Computed values

Crystal; Symmetry; Case; Functional; Remark; Result
As8Ga2Mn6Na3V; P-3m1; -; r2SCAN; -; net magnetization 0.00 μ_B/atom
lithium barium iridium fluoride LiBaIrF6; F-43m; -; r2SCAN; -; volume per atom 14.3 Å³ per atom
intermetallic Ag3Au3In; Imm2; -; r2SCAN; -; formation energy -0.08 eV/atom
Ba2Al6SnTe12; C2; -; HSE06; -; computed band gap 2.37 eV
CaScAsF2; P63mc; -; r2SCAN; -; incompressibility 79 GPa
scandium silicide Sc4Si3; I-43d; -; r2SCAN; -; mean absorption cross section per unit volume of a small sphere in water at wavelengths from 400 to 700 nm 15.7 μm² per μm³
thallium titanium oxide Tl2Ti2O7; Fd-3m; -; r2SCAN, with independent particles; -; "Im(ñ) of the film at 248 nm 1.40; n_film(248 nm) 1.97"
LaSbTeY; R3m; spin-orbit: if heavy; the bands' velocities (r2SCAN, with PBEsol's spin-orbit correction); -; ω_p (r2SCAN + SOC correction, if any) 4.05 eV
Sr2GaIrAsO3; P4/nmm; -; PBEsol; -; "ρ 7.61 g cm⁻³; decomposition energy ΔE_d (compound minus competing phases) 44 meV per atom; density of states at the Fermi energy 0.17 per eV per atom"
Zr6ReTe2; P-62m; -; r2SCAN+rVV10; -; net magnetization 0.00 μ_B/atom
Zn3Si2O7; C2221; (310) surface; r2SCAN; -; surface energy σ 0.78 J/m2
Cu2MgSiTe4; I-42m; temperature: 600, bands: hse06, carriers: electrons, doping: 19; r2SCAN's bands fitted to HSE06's (with spin-orbit coupling); -; E_g used (HSE06+SOC) 1.37 eV
Al3B11O33V8; R32; temperature: 300; Boltzmann equation in r2SCAN; -; "average relative linewidth ⟨Γ/ω⟩ at room temperature from the r2SCAN phonon Boltzmann equation 0.80 %; off-diagonal share of the lattice thermal conductivity at room temperature from r2SCAN Boltzmann transport 7.28 %"
As4BeGeSnZn; I-4; (211) surface plane; r2SCAN; -; surface energy σ 0.79 J/m2
neodymium aluminum oxide Nd3Al5O12; Ia-3d; start: r²SCAN; GW (G0W0 from r2SCAN); 4f levels left out; computed band gap 6.59 eV
AsCd2I; I-42d; -; r2SCAN; -; net magnetization 0.00 μ_B/atom
Mo3O12Rb2Te; P31c; -; r2SCAN; -; net magnetization 0.00 μ_B/atom
calcium bismuth telluride CaBi2Te4; R-3m; -; r2SCAN; -; ε_∞ 13.91
magnesium zinc telluride MgZnTe2; I-42d; -; r2SCAN+rVV10; -; formation energy -0.77 eV/atom
NiPtO3; R3c; temperature: 300; HSE06; without scattering by spins; "lattice thermal conductivity along the most conductive direction at room temperature from the Boltzmann transport equation with HSE06 50.48 W/(m K); HSE06-BTE average κ_lat at room temperature with no isotope scattering 45.93 W/(m K); a-axis lattice thermal conductivity at room temperature (BTE, HSE06) 42.70 W/(m K); bb component of the lattice thermal conductivity tensor at room temperature (BTE with HSE06 force constants) 42.70 W/(m K); lattice part of the thermal conductivity parallel to c at room temperature (Boltzmann transport theory, HSE06 hybrid DFT) 50.48 W/(m K)"
AuP5S4Y10; P4/mmm; -; r2SCAN; -; incompressibility 92 GPa
Co2Fe14Ge5Ir5S8Sb16Sr8Ta19Zr2; Imm2; -; r2SCAN; -; formation energy -0.75 eV/atom
indium aluminum phosphide InAl4P5; I-4; (120) surface plane; r2SCAN; -; surface energy σ 0.97 J/m2
lanthanum nickel rhodium phosphide La3NiRh2P3; P6_3/mmc; -; r2SCAN; -; "shear modulus 41 GPa; Young modulus 110 GPa"